Simulation summary

Ag4 Cd1 Si2 Te7 (C2) by r2SCAN → density ρ 5.71 g/cc, energy relative to competing phases 5 meV/atom, cohesive energy E_c 2.87 eV atom⁻¹
α-RuP4 (P21/c), (10-2) surface by r2SCAN → γ_surf 1.37 J m⁻²
Ba1 O6 Pb1 Si2 (Cmcm) by r2SCAN → bulk modulus B_0 68 GPa
intermetallic DyLu3Hg4 (Im-3m) by r2SCAN → density ρ 12.80 g/cc, energy relative to competing phases 1 meV/atom, density of states at the Fermi level 0.61 per eV per atom
Cu1 K3 Mg2 O8 Si2 (Pca2_1) by r2SCAN+rVV10 → magnetization M 0.00 Bohr magnetons per atom
zirconium niobium nitride ZrNbN2 (P6_3/mmc), (10-13) facet by r2SCAN → work function φ 2.96 eV
barium calcium zinc telluride BaCaZnTe3 (Pnma) by r2SCAN → bulk modulus B_0 27 GPa
Mg2Fe3GeSi2N8 (P-4) by r2SCAN → volume per atom 10.9 Å³/atom
scandium molybdenum carbide ScMo3C3 (Pm-3m) by r2SCAN → shear modulus G 195 GPa, modulus of elasticity 475 GPa
intermetallic Lu3HfCu4Sn4 (P-43m) by r2SCAN → electrical resistivity due to phonon scattering at room temperature in the direction of highest conductivity, calculated with r²SCAN 19.84 μΩ-cm, ratio of the largest to the smallest principal resistivity calculated with r2SCAN 1.00, electrical resistivity due to phonon scattering at 77 K, calculated with Ziman's formula and the r2SCAN functional 3.47 μΩ-cm, temperature coefficient of the phonon-limited resistivity at room temperature in r2SCAN 0.354 % per K, r2SCAN Drude scattering time τ at room temperature 24.6 fs, unscreened plasma frequency ω_p from the r²SCAN functional 3.17 eV
Be3 Co5 Ge1 Si1 (P4/nmm) by r2SCAN → volume per atom 9.5 Å³/atom
Li2Y6N7 (R-3m) by r2SCAN → shear modulus G 94 GPa, modulus of elasticity 233 GPa
HfO2 (P42/nmc) by PBEsol → magnetization M 0.00 Bohr magnetons per atom
potassium mercury aluminum telluride KHg2AlTe4 (I222) by r2SCAN → density ρ 5.51 g/cc, energy relative to competing phases 19 meV/atom, cohesive energy E_c 2.37 eV atom⁻¹
scandium monoxide (P-6m2) by r2SCAN → volume per atom 11.3 Å³/atom
Sc8N7 (Fm-3m) by PBEsol → heat of formation -1.95 eV atom⁻¹